PBEsol gives Pd substituting for Ni in NiRu3Al4 [Im-3m] (1 in 4) a ΔE_sub of -0.6 eV.

MACE-MPA-0 (machine-learned potential) predicts that Ge substituting for Al (site 1 of 5) in InAl5N6 [P3m1] (1 in 20) has a ΔE_sub of 2.5 eV.

PBE predicts that Cl substituting for S (next to 3 Cd and 1 Mg) in MgCd2S2Se [Cm] (under -2.4% of biaxial strain in the (11-20) plane (on the ordered crystal's own axes), 1 in 8) (remark: doubtful: it includes the strain energy of another functional's geometry) has a ΔE_sub of 0.7 eV.

AM05 predicts that Sb substituting for As in Li2Mg3As2S [P4/mmm] (1 in 8) (remark: doubtful: it includes the strain energy of another functional's geometry) has a ΔE_sub of 0.5 eV.

rev-vdW-DF2 gives a Sb(S) center (site 1 of 3) in MoTaS₃Se [#156] (1 in 12) a ΔE_sub of 2.5 eV.

PBEsol predicts that a Mn(Sb) center in Ga₃SbS₄ [#139] (1 in 4) (remark: doubtful) has a ΔE_sub of -0.8 eV.

r2SCAN+D3(BJ) gives a Sn(Pt) center in PtHfSe₄ [#164] (1 in 4) a ΔE_sub of -0.1 eV.

PET-MAD-S 1.6 (machine-learned potential) gives an Al(Ge) center in ordered Si₀.₅Ge₀.₅ [#45] (1 in 16) a ΔE_sub of 0.2 eV.

PBE+D3(BJ) gives a Sc(Mo) center in MoTiSe₄ [#187] (1 in 4) a ΔE_sub of -0.2 eV.

MACE-MPA-0 (machine-learned potential) gives a La(Ba) center in BaTiO₃ (barium titanate) [#6] (1 in 6) a ΔE_sub of -1.6 eV.

PBEsol gives a Pb(Ca) center in NiCa₂H₄ [#65] (1 in 8) a ΔE_sub of 1.4 eV.

PBE+D3(BJ) gives Cl substituting for O (next to 1 Ge and 2 Si) in GeSiO4 [Cmmm] (1 in 16) (remark: doubtful: it includes the strain energy of another functional's geometry) a ΔE_sub of 5.0 eV.